crystal; functional; remark; n-type Schottky barrier height [eV]; p-type Schottky barrier height [eV]
Fm-3m PrH2(111) on R-3m KPrTe2(10-11), fit 4; r2SCAN+rVV10 with HSE06 band edges; "this method failed a lab check: a barrier's change between two metals on one substrate; 4f levels left out"; 0.0394; 1.56
P6422 TaSi2(10-10) on Pnma YF3(111); r2SCAN+rVV10 with HSE06 band edges; this method failed a lab check: a barrier's change between two metals on one substrate; 3.35; 6.97